Computed values

Crystal & Symmetry & System & Theory & Remark & Result \\
\hline
Ba2ScAlTe5 & Cmc21 & - & r2SCAN+rVV10 & - & rms displacement of Al along the a axis at 298 K 0.110 Å; rms displacement u$_{rms}$ of Al along [010] at T = 298 K 0.120 Å; rms thermal displacement of Al atoms parallel to c at 298 K 0.127 Å; rms displacement of Te along the a axis at 298 K 0.107 Å; rms displacement u$_{rms}$ of Te along [010] at T = 298 K 0.118 Å; rms thermal displacement of Te atoms parallel to c at 298 K 0.120 Å \\
α-copper(II) pyrovanadate & - & - & PBEsol+U & signs depend on the cell's orientation & piezoelectric tensor component e$_{15}$ 0.22 C/m²; piezoelectric tensor component e$_{24}$ 0.08 C/m²; piezoelectric tensor component e$_{31}$ 0.13 C/m²; piezoelectric tensor component e$_{32}$ 0.63 C/m²; piezoelectric tensor component e$_{33}$ 0.51 C/m² \\
Cu2ZnGeSe4 & I-4 & at 300 K & r2SCAN & - & 50% thermal conductivity accumulation frequency at 100 nm grain size 47 cm^-1; 90% thermal conductivity accumulation frequency at 100 nm grain size 101 cm^-1 \\
AlGeO3 & P-31m & at 600 K & r2SCAN & - & median mean free path Λ of thermal energy carriers 72 nm; median v$_{g}$ of heat-carrying phonons 4.6 km/s; median lifetime of heat-carrying phonons 14 ps \\
natrochalcite-type Mo$_{2}$Co$_{2}$NaO$_{10}$H$_{3}$ & - & - & r2SCAN+U and HSE06 & has imaginary modes & ε$_{∞}$ 3.38; refractive index 1.84; n$_{max}$ − n$_{min}$ 0.108; sub-bandgap reflectance 0.087; electronic polarizability volume 21.4 Å³ per formula unit; highest polar longitudinal optical phonon frequency 3500 cm^-1 \\
In$_{2}$SeS$_{2}$ & P$\bar{3}$m1, No. 164 & p-type conduction & r2SCAN + spin-orbit coupling & The undoped crystal's own electrons and holes change the coefficient by 10 μV/K or more up to 10¹⁸ per cm³ at 600 K and up to 10²⁰ at 900 K, and the second set's often at heavier doping and lower temperature too. Those values, of which some even have their sign reversed, hang on the gap, and on giving electrons and holes the same relaxation time. r2SCAN usually makes a gap too narrow. HSE06 gives these bands a gap of 1.02 eV & absolute Seebeck coefficient S(T = 900 K) at doping level N = 1e+18 cm⁻³ -207 μV/K; absolute Seebeck coefficient S(T = 900 K) at doping level N = 1e+19 cm⁻³ 161 μV/K; absolute Seebeck coefficient S(T = 900 K) at doping level N = 1e+20 cm⁻³ 411 μV/K; absolute Seebeck coefficient S(T = 900 K) at doping level N = 1e+21 cm⁻³ 229 μV/K \\
PbCrO$_{4}$B & Pnma, No. 62 & 600 K & r2SCAN+U & - & median mean free path Λ of thermal energy carriers 35 nm; median v$_{g}$ of heat-carrying phonons 2.4 km/s; median lifetime of heat-carrying phonons 15 ps \\
manganese dibromide (MnBr$_{2}$) & R$\bar{3}$m, No. 166 & - & HSE06 & - & ε$_{∞}$ 3.65; refractive index 1.91; n$_{max}$ − n$_{min}$ 0.154; sub-bandgap reflectance 0.098; electronic polarizability volume 9.05 Å³ per formula unit \\
HfAsS & Immm, No. 71 & - & PBEsol + spin-orbit coupling & - & TCR at 300 K 0.37 % per K; ρ(77 K) 12 μΩ-cm; ρ$_{wire}$ (8 nm, 300 K, best of three axes) 61 μΩ-cm; current-weighted electron mean free path at 300 K 12 nm; τ$_{Drude}$ (300 K) 23 fs; κ$_{el}$ at 300 K from the Wiedemann–Franz relation 9.0 W m⁻¹ K⁻¹ \\
Er$_{4}$Na$_{5}$Si$_{4}$O$_{16}$F & I$\bar{4}$, No. 82 & - & r2SCAN & - & maximum longitudinal piezoelectric coefficient e$_{33}$* 0.16 C/m²; largest longitudinal piezoelectric charge coefficient 1.6 pC/N; highest shear-mode piezoelectric charge coefficient 7.0 pC/N; abs(d$_{h}$) 0.0 pC/N; maximum longitudinal piezoelectric voltage coefficient 16.4 mV m/N; maximum k_t² 0.1 % \\
Ca2NbMoO6 & P21/c & - & r2SCAN+U & without LO-TO splitting & maximum zone-center phonon frequency (no LO-TO splitting) 774 cm^-1 \\
RuY$_{3}$ & Pnma, No. 62 & - & r2SCAN & - & electron-phonon coupling strength 0.37; partial λ of the lowest three phonon branches relative to λ$_{tot}$ 17 %; T$_{c}$ 0.11 K; superconducting Tc from anisotropic theory 0.10 K; superconducting transition temperature from the McMillan formula 0.12 K; Allen–Dynes T$_{c}$ 0.12 K \\